First-principles data

formula  case  theory  remark  forward H/D kinetic isotope effect at 125 °C  forward H/D kinetic isotope effect at 400 °C  reverse H/D kinetic isotope effect at 125 °C  reverse H/D kinetic isotope effect at 400 °C
an O vacancy near the interface of nitrided SiO2 on the polar faces of 4H-SiC  2.1 Å into the amorphous SiO2 from interface 1, the Si face, (0001), of 4H-SiC against nitrided SiO2, total charge +1, reaction: Si-H-Si → Si-Si + H on a nearby anion  r²SCAN + harmonic transition-state theory  one path at one site in one model; only H's modes are counted; no tunnelling; not checked against measurements  1.4  1.4  3.7  2.2